crystal	space group	system	measured	method	remark	result
MgPbO2	P4mm	2D form, 4-layer-thick film	-	DFT (LDA)	-	valence band maximum below the vacuum level 4.57 eV
Ba3ZrNb2O9	P-3m1	Bi_{Nb}, 16.7% Bi substitution	-	DFT-r2SCAN	-	density of states N(E) averaged over approximately EF ± 0.4 eV 0.189 states/eV per atom
SnO2	P3221	(0001) surface, 6.3 Å film	-	DFT-PBEsol	-	surface formation energy 0.85 J/m2
fluorite cadmium fluoride	Fm-3m	-	a = 5.388 Å (cubic), density = 6.386 g/cm³ (fluorite, 295 K, X-ray)	DFT-PBE	-	cell length a 5.489 Å; ρ_calc 6.042 g/cc; mean nearest-neighbour distance 2.377 Å; shortest interatomic distance d_min 2.377 Å
ordered PbS0.5Se0.5	R-3m	(11-20) slab, 6.4 Å slab	-	DFT-PBEsol	-	surface formation energy 0.61 J/m2
La3Pt2	R-3	-	-	DFT-PBE	doubtful: it includes the strain energy of another functional's geometry	formation energy -0.94 eV/atom
ordered Sc0.5Ga0.5N	R-3m	neutral V_{N}, 28 atoms per supercell, pure elements as reference	-	DFT-PBEsol	-	energy of formation 3.32 eV
In2BAs3	P3m1	-	-	MACE-MPA-0 (machine-learned potential)	-	formation energy 0.15 eV/atom
MgZnRh4O8	F-43m	neutral V_{O} (next to 3 Rh and 1 Zn), cell size N_atoms = 28	-	DFT-PBE	-	theoretical largest Eg near the Fermi energy 0.686 eV; theoretical HOMO-LUMO gap 0.686 eV
In2GaP3	P3m1	Ge_{In} (site 2 of 2), 1 of 8 replaced	-	DFT-PBE	-	cell length a 4.106 Å; cell length c 10.00 Å; average distance from the dopant site to its 4 nearest neighbors 2.430 Å; change in average atomic volume -0.684 %
potassium hexafluorotitanate	P-3m1	-	-	r2SCAN+D3(BJ)-ATM	doubtful: it includes the strain energy of another functional's geometry	formation energy -3.56 eV/atom
layered hexagonal scandium nitride	-	-	-	DFT-r2SCAN	-	cell length a 3.713 Å; cell length c 4.487 Å
Cs2GeI6	Fm-3m	(111) surface, 13.1 Å film	-	DFT-r2SCAN	doubtful: it includes the strain energy of another functional's geometry	surface formation energy 0.07 J/m2
MgZnSi2N4	Pc	-	-	PBEsol+D3	doubtful: it includes the strain energy of another functional's geometry	formation energy -1.14 eV/atom
PdCoO2 delafossite	-	-	-	DFT-PBE	doubtful	density of states N(E) averaged over approximately EF ± 0.2 eV 0.237 states/eV per atom
HfTiGe2Si2	C2	(100) slab, 4.3 Å slab	-	MACE-MPA-0 (machine-learned potential)	-	surface formation energy 1.24 J/m2